Calculated properties

ordered Ge0.25Si0.75O2 in C2 / DFT (r2SCAN) / electronic contribution to the dielectric constant: 2.33 / lowest zone-centre optical mode frequency: 61 cm-1 / highest Γ-point phonon frequency including LO–TO splitting: 1228 cm-1 / mean wavenumber of the polar vibrational modes: 358 cm-1
KLiBaZnF6 in F-43m / DFT (r2SCAN) / total magnetic moment per atom: 0.00 μB per atom
NaInGe2O6 in C2/c / hybrid DFT (HSE06) / formation enthalpy: -1.78 eV per atom
Li5CuSn2 in I-42d / r2SCAN, for the best-conducting or the mean polarisation / lowest plasmon energy for the most conductive or the average polarisation: 2.15 eV
MgCuGe in P4/nmm / r2SCAN+rVV10 / total magnetic moment per atom: 0.00 μB per atom
Na3VO4 in P-421c / DFT (r2SCAN) (remark: without LO-TO splitting) / ω_max(Γ): 908 cm-1
BeCO3 in P21 / r2SCAN+rVV10 / formation enthalpy: -1.99 eV per atom [experiment: BeCO3 (phase not stated): formation enthalpy = -1025.1 kJ/mol, or -2.1248 eV/atom (298.15 K)]
BaAg3CuS3 in Cmcm / hybrid DFT (HSE06) / computed VBM–CBM gap: 2.19 eV
Lu2ScRhC4 in Immm / DFT (r2SCAN) / mean atomic volume: 12.5 Å3/atom
SrTa2O2Cl8 in P4/nnc / r2SCAN+rVV10 / mean atomic volume: 25.3 Å3/atom
BaB2C4 in C2 / DFT (r2SCAN) / calculated density: 3.69 g/cc / cohesive energy of the solid: 6.72 eV per atom / DOS(EF): 0.009 per eV per atom
RuOsGe2Si in Pbcn / r2SCAN+rVV10 / calculated density: 10.51 g/cc / E_compound − E_competing phases: 4 meV atom⁻¹ / cohesive energy of the solid: 5.98 eV per atom